We ran r2SCAN+rVV10 on Mo(100) on TiO2(100) (P42/mnm) and found that its shortest distance across is 1.98 Å and its interface dipole is -1.60 eV.

We ran r2SCAN+rVV10 on Ru(10-10) on GaP(100) and found that its shortest distance across is 2.28 Å and its interface dipole is -0.624 eV.

When P4/mmm CoPt(001) on Pnma NdScO3(100) is calculated with r2SCAN+rVV10, the shortest distance across is 1.91 Å and the interface dipole is 1.11 eV.

We ran r2SCAN+rVV10 on I4/mcm Fe2B(101) on P4/mmm MnPt(001) and found that its shortest distance across is 2.24 Å.

When Ag(111) on Bi2Te2Se(0001), coincidence cell 2 is calculated with r2SCAN+rVV10, the shortest distance across is 2.80 Å and the interface dipole is 0.341 eV.

We ran r2SCAN+rVV10 on Fd-3m LaRu2(100) on Fm-3m CaO(100) and found that its shortest distance across is 2.11 Å and its interface dipole is 1.92 eV.

We ran r2SCAN+rVV10 on Ho(0001) on Dy2O3(110), coincidence cell 2 and found that its shortest distance across is 2.14 Å and its interface dipole is 2.32 eV.

When Sm(0001) on YBO3(100) is calculated with r2SCAN+rVV10, the shortest distance across is 2.33 Å and the interface dipole is 1.20 eV.

We ran r2SCAN+rVV10 on Lu(0001) on ZrMo2O8(11-1) and found that its shortest distance across is 2.06 Å.

We ran r2SCAN+rVV10 on Fm-3m Ag(100) on Pnma CuSbS2(001) and found that its shortest distance across is 2.60 Å and its interface dipole is 0.0270 eV.

When CuAl(10-1) on RbHoO2(10-14) is calculated with r2SCAN+rVV10, the shortest distance across is 1.82 Å and the interface dipole is 3.76 eV.

When Fm-3m Al(111) on Pmn21 Cu3PSe4(010) is calculated with r2SCAN+rVV10, the shortest distance across is 2.38 Å and the interface dipole is -0.678 eV.

We ran r2SCAN+rVV10 on Pd7Se4(100) on HfS3(001), coincidence cell 2 and found that its shortest distance across is 2.28 Å and its interface dipole is -0.0133 eV.

When Pd(111) on GaPO4(0001) is calculated with r2SCAN+rVV10, the shortest distance across is 2.08 Å and the interface dipole is -1.75 eV.

When V8N(100) on MgH2(100) is calculated with r2SCAN+rVV10, the shortest distance across is 1.79 Å and the interface dipole is 1.13 eV.

We ran r2SCAN+rVV10 on Fm-3m YSe(100) on F-43m AlAs(100) and found that its shortest distance across is 2.76 Å and its interface dipole is -1.50 eV.